When PrMnSi [P4/nmm] is calculated with PBEsol, the mean atomic volume is 18.0 Å3/atom. We ran HSE06 on monoclinic AgZnGaS$_3$ [Cm] ((001) biaxial strain, ε = -2%) and found that its mean atomic volume is 20.7 Å3/atom.